monoclinic strontium niobium fluoride (SrNbF7) (P2_1/m) by r2SCAN meta-GGA → bulk modulus 58 GPa
cubic cesium thallium molybdenum fluoride (Cs2TlMoF6) (Fm-3m) by r2SCAN+U → m*_DOS (electrons) 1.4 m0, N_C (300 K) 4.1e+19 cm⁻³, CB1–CB2 separation within the CBM spin channel 0.60 eV, energy of the opposite-spin conduction band minimum above the CBM 0.22 eV, effective mass (holes) 42 m0, DOS effective mass m*_DOS (holes) 27 m0
monoclinic rhodium diarsenide (P2_1/c) by r2SCAN meta-GGA → bulk modulus 147 GPa
monoclinic Na4AlSbO6 (C2) by r2SCAN meta-GGA → valence-band separation E_v1 − E_v2 0.01 eV
orthorhombic Ba2NbSbO6 (Pmmn) by r2SCAN meta-GGA → minimum Nb–O interatomic distance 1.85 Å, minimum Sb–O interatomic distance 1.98 Å, minimum Ba–O interatomic distance 2.72 Å
monoclinic VSb(PO4)2 (P2_1/m) by r2SCAN+U → m*_DOS (electrons) 6.0 m0, N_C (300 K) 3.7e+20 cm⁻³, CB1–CB2 separation within the CBM spin channel 1.02 eV, effective mass (holes) 41 m0, DOS effective mass m*_DOS (holes) 14 m0, 300 K effective density of valence-band states N_V 1.4e+21 cm⁻³
tetragonal intermetallic Tb3Al2 (P4_2/mnm) by r2SCAN meta-GGA → shear modulus 38.0 GPa, modulus of elasticity 94.5 GPa, Poisson's ratio 0.24, mass density 6.77 g cm⁻³, bulk modulus 61.2 GPa, universal anisotropic index 0.12 [measured: Tb3Al2 (phase not stated): density 6.833 g/cm³ (X-ray density)]
monoclinic Y4N2Te2S (C2/m) by r2SCAN meta-GGA → elastic constant C44 43.2 GPa, elastic constant C55 19.3 GPa, elastic constant C66 53.9 GPa, elastic constant C15 -18.1 GPa, elastic constant C25 -11.1 GPa, elastic constant C35 0.3 GPa
orthorhombic intermetallic ZrTa2Ru2 (Cmcm) by r2SCAN meta-GGA → plasma energy ħω_p 4.03 eV, √⟨v_F²⟩ 4.22 ×10⁵ m/s, ρ·λ 13.7 ×10⁻¹⁶ Ω m², ω_p,min 2.30 eV, largest principal plasma frequency 4.82 eV, ρ × λ (best axis) 9.03 ×10⁻¹⁶ Ω m²
cubic tantalum rhodium aluminum carbide (Ta3RhAl2C) (Fd-3m) by r2SCAN meta-GGA → principal component of the electric field gradient at the aluminum site 0.52 ×10²¹ V/m², electric field gradient asymmetry η at the aluminum nucleus 0.00, magnitude of e²qQ/h at the Al site 1.86 MHz, Al NQR frequency ν_NQR (highest line) 0.558 MHz, principal component of the electric field gradient at the carbon site -0.38 ×10²¹ V/m², electric field gradient asymmetry η at the carbon nucleus 0.00
monoclinic silver metaborate (Cc) by r2SCAN meta-GGA → bulk modulus 25 GPa
monoclinic lead cadmium cobalt fluoride (PbCd2CoF8) (P2/m) by r2SCAN+U → minimum Co–F interatomic distance 2.14 Å, minimum Cd–F interatomic distance 2.28 Å, minimum Pb–F interatomic distance 2.44 Å